Computed values

hydroxylated monoclinic HfO2(-111), with 2.3 terminal OH and 2.3 bridging OH per nm², F atom (bonded to C; one of 5 alike) of intact adsorbed hexafluoroacetylacetone (enol), coverage 0.76 per nm² by r²SCAN ΔSCF on r²SCAN+rVV10 geometries (remark: not checked against measurements; at best metastable, as a reacted form is lower; a bond of the surface opens) → core-level F 1s binding-energy shift (relative to F bonded to C in gaseous Hhfac, a mean over 5 such atoms) -0.96 eV, initial-state part of the F 1s shift (relative to F bonded to C in gaseous Hhfac, a mean over 5 such atoms) 0.08 eV, final-state (screening) part of the F 1s shift (relative to F bonded to C in gaseous Hhfac, a mean over 5 such atoms) -1.04 eV
wurtzite GaN co-doped with Ca (16.7% of cation sites) and Nb (8.33% of cation sites), fully relaxed, one Ga36Ca8Nb4N48 SQS, lowest unconstrained polarization switching pathway found for 48 f.u. by HSE06 on r²SCAN+rVV10 geometries (remark: not checked against measurements) → switching barrier 79.5 meV per formula unit
H/Si(100)-(2×1) (1 ML, one H per dimer atom), adsorbed product of the step Si-H* + Sb(NMe2)3 → Si-Sb(NMe2)2* + HNMe2, areal coverage of 0.85 per square nanometer by r²SCAN on r²SCAN+rVV10 geometries (remark: the product may have lower forms) → shift of the vacuum level by the adsorbate (relative to the adsorbate-free surface) -0.32 eV
Mg-decorated (11-23)[1-100] symmetric tilt grain boundary in hcp Ru, taking the place of ruthenium atoms, 3.63 solute atoms per square nanometre by r²SCAN + Landauer transport (remark: this method missed its lab check on pure metals' clean boundaries; may not be converged) → specific resistance added to the clean boundary's 0.067 fΩ m², specific resistance 0.717 fΩ m², mean electron reflection probability 55.5 %, Landauer conductance per area 0.7744 ×10¹⁵ S/m²